crystal & symmetry & system & theory & remark & result \\
\hline
cubic zirconium nitride & Fm3̄m, cubic & Pd dopant at an Zr lattice site, cation-plane coherent TB on (111), & DFT-r2SCAN & not checked against measurements; the reference site may not be converged; a lower structure may be missing & segregation energy at the site closest to the fault plane (negative = bound) 0.286 eV; ΔE_seg (most favorable site near the fault, negative = segregation favored) 0.211 eV; Δγ per 1% of sites (dilute random solution estimate) 14.4 mJ/m² \\
one Ir atom filling a single Co vacancy 0.9 Å beneath the Co/Si-terminated (100) facet of CoSi & - & - & BEEF-vdW on rescaled rev-vdW-DF2 geometries & the same calculation in rev-vdW-DF2 missed its lab check on pure metals & seg. energy (ref. like site at depth 4.3 Å, negative favors this site) -0.50 eV \\
cubic hafnium nitride & Fm3̄m, cubic & V dopant at an Hf lattice site, cation-plane coherent TB on (111), & DFT-r2SCAN & not checked against measurements & segregation energy at the site closest to the fault plane (negative = bound) 0.990 eV; ΔE_seg (most favorable site near the fault, negative = segregation favored) 0.047 eV; Δγ per 1% of sites (dilute random solution estimate) 16.8 mJ/m² \\
Sc-terminated ScSi(010) with one Si atom 2.1 Å below the surface replaced by S & - & axes c < a < b & RPBE on rescaled rev-vdW-DF2 geometries & the same calculation in rev-vdW-DF2 missed its lab check on pure metals; run without spin, though it may be magnetic; reference state: run without spin, though it may be magnetic & seg. energy (ref. like site at depth 5.4 Å, negative favors this site) -0.35 eV \\
hexagonal osmium & P6₃/mmc, hexagonal & Fe substituting for Os at the I2 intrinsic stacking fault on (0001) & RPBE on r2SCAN geometries & not checked against measurements; this method finds another magnetic state & segregation energy at the site closest to the fault plane (negative = bound) -0.097 eV \\
hexagonal silicon carbide & P6₃mc, hexagonal & Na interstitial at a 3SSF(5,3) on (0001), 4H, Zhdanov sequence towards the Si face, q = +1 & HSE06 on r2SCAN geometries (VASP) & not checked against measurements; uncertain by about 0.01 eV from the potential step across the fault & segregation energy E_fault − E_far for the lowest site near the polar fault's middle, with E_far taken on the side where the guest's energy is lower 0.193 eV \\
substitutional Ag on the Si site 2.3 Å below the Mo/Si-terminated (110) surface of tetragonal MoSi₂ & - & - & r2SCAN+rVV10 on rescaled rev-vdW-DF2 geometries & the same calculation in rev-vdW-DF2 missed its lab check on pure metals; reference state: run without spin, though it may be magnetic & seg. energy (ref. like site at depth 4.5 Å, negative favors this site) 0.03 eV \\
hexagonal titanium & P6₃/mmc, hexagonal & Zn substituting for Ti at the I2 intrinsic stacking fault on (0001) & RPBE on r2SCAN geometries & not checked against measurements & segregation energy at the site closest to the fault plane (negative = bound) -0.180 eV \\
H in place of one Al atom in the top plane of the Al-terminated NiAl(100) surface & - & H sits at the side of the vacancy, whose formation is included & r2SCAN+rVV10 on rescaled rev-vdW-DF2 geometries & the same calculation in rev-vdW-DF2 missed its lab check on pure metals; metastable, as the impurity lies lower away from the site & seg. energy (ref. like site at depth 5.7 Å, negative favors this site) -2.01 eV \\
cubic rhodium aluminide & Pm3̄m, cubic & cobalt on a rhodium site at an antiphase domain boundary lying on (110), R = 1/2[11̄1], after in-plane sliding away from the ideal structure & PBEsol on r2SCAN geometries & not checked against measurements; this method finds another magnetic state & segregation energy at the site closest to the fault plane (negative = bound) 0.088 eV; ΔE_seg (most favorable site near the fault, negative = segregation favored) 0.030 eV \\
one Ir atom filling a single Si vacancy in the top atomic layer of the Si-terminated (011) facet of IrSi & - & c > a > b cell setting & rev-vdW-DF2 & this method missed its lab check on pure metals; reference state: a whole plane shifted sideways, so it may depend on the slab's size & seg. energy (ref. like site at depth 4.5 Å, negative favors this site) -0.45 eV \\
cubic indium phosphide & F4̄3m, cubic & B_In at the (111) CTB, rotational twin, charge state 0 & HSE06 on r2SCAN geometries (VASP) & not checked against measurements; a relaxation didn't converge & segregation energy at the site closest to the fault plane (negative = bound) 0.046 eV; ΔE_seg (most favorable site near the fault, negative = segregation favored) -0.018 eV \\
cubic gallium arsenide & F4̄3m, cubic & oxygen on an arsenic site at an antiphase domain boundary lying on (110), translated along the interface relative to the ideal geometry, total charge +1 & HSE06 on r2SCAN geometries (VASP) & not checked against measurements; the reference site may not be converged; the charge may not stay on the guest & segregation energy at the site closest to the fault plane (negative = bound) 0.371 eV; ΔE_seg (most favorable site near the fault, negative = segregation favored) -0.233 eV \\
Ta & Im-3m & interstitial O at the coherent twin boundary on (112), after sliding sideways from the ideal structure & RPBE on r2SCAN geometries & not checked against measurements; may be too low, as whole planes slid; may not be converged with the cell's size & minimum segregation energy over the fault sites (E_seg < 0 when bound) -0.393 eV \\
cubic rhodium & Fm3̄m, cubic & Ge_Rh at the (111) CTB & PBEsol on r2SCAN geometries & not checked against measurements & segregation energy on the site near the fault that is lowest in r2SCAN but not in this method, negative if bound -0.053 eV \\
BP & F-43m & interstitial He at the coherent twin boundary on (111), a rotation twin, charge 0 & PBEsol on rescaled r2SCAN geometries (VASP) & not checked against measurements & minimum segregation energy over the fault sites (E_seg < 0 when bound) -0.522 eV \\